First-principles data

RP Ba4Hf3O10, (001) epilayer, biaxial strain 0%, SG I4/mmm, ideal R-P axes, a ≤ b by PBEsol on r²SCAN+rVV10 geometries (remark: not checked against measurements) → mean O Born charge Z* parallel to a -2.80 e, ⟨Z*bb⟩ of O -2.80 e, mean Born effective charge Z*cc of O -2.80 e
alpha-Al2O3, defect pair of a La-on-Al substitution and the Cu interstitial, charge +3, spin 1, about C1 symmetry, nucleus: O with 1 Cu at 1.91 Å and 4 Al at 1.95 to 2.11 Å, 1.91 Å from the atom with the most spin by r²SCAN on HSE06 geometries (remark: in a test radical the isotropic part was over 25% off the all-electron value) → a_iso(¹⁷O) -22.4 MHz, anisotropic ¹⁷O hyperfine coupling constant b (A∥ = a + 2b) -15.7 MHz
hydroxylated monoclinic HfO2(001) surface (7.6 bridging OH/nm²), surface Hf atom (bonded to 6 O, and to S of the adsorbate; 1.1 Å below the adsorbate-free surface's top heavy atom) beside intact adsorbed EtSH, adsorbate coverage of 0.95 per nm² by r²SCAN+rVV10 → minimum bond distance r_min(Hf–O) 1.99 Å, longest Hf-O bond distance 2.23 Å, hafnium–sulfur bond distance to the adsorbate 2.87 Å
Si(100)-(2×1) with one NH2 and one H on each dimer, all NH2 on the same side of the dimer row, recoil ejection of H from the surface, T = 0 K, cell area A = 1.18 nm², E_recoil = 3.684 eV, outward and ⊥ surface, H bound to 1 surface Si, height −0.89 Å relative to the topmost atom, single trajectory by r²SCAN molecular dynamics → restoring force F acting on the recoiling H atom at 2.14 fs 2.77 eV/Å, restoring force F acting on the recoiling H atom at 4.89 fs 2.27 eV/Å, restoring force F acting on the recoiling H atom at 8.94 fs 0.84 eV/Å, restoring force F acting on the recoiling H atom at 14.64 fs 0.37 eV/Å